atomic N adsorbed on Mo(110) precovered with 16.9 Si per nm², 1.12 nm² cell
functional: optB88-vdW//rev-vdW-DF2
remark: the same calculation in rev-vdW-DF2 missed its lab check on clean surfaces
E$_f$ (vs. NH$_3$(g), H$_2$(g)): -0.15 eV
adsorption energy relative to that on the clean surface (positive = destabilized): 0.86 eV

Si(100) slab with H surface coverage of 5.1 atoms per square nanometre, built from the bare p(2×2) surface with buckled dimers, reaction 1/2 H2(g) → H(surface), 1.18 nm² cell
functional: rev-vdW-DF2//r2SCAN+rVV10
remark: r2SCAN+rVV10 missed its lab check on metals
avg. reaction energy, zero to current coverage: -0.93 eV
avg. reaction energy, initial coverage 3.4 nm⁻², final coverage as stated: -0.95 eV

gas-phase dissociation SiMe3(NCO) → SiMe3 + NCO
functional: PBE0-D3(BJ)//ωB97X-D3(BJ)
remark: not checked against measurements
bond dissociation energy D_0: 5.24 eV

amorphous SiO2, reaction Si-O + H2S → Si-SH + H-O of one molecule with one Si-O bond, at one 1.63 Å bond picked for a low transition state, with the attacked Si bonded to 4 O, and the leaving O to 2 Si at an angle of 117° to the bond
functional: r2SCAN+rVV10
remark: a learned potential made the glass
zero-point correction ΔE$_{ZPE}$ for the intact molecule adjacent to the bond before reaction (vs. isolated molecule and pristine glass): 0.08 eV
zero-point energy correction to the transition-state energy relative to the free gas and the empty glass: -0.01 eV
ZPE-corrected minus uncorrected reaction energy (both measured from the free gas and the empty glass): 0.15 eV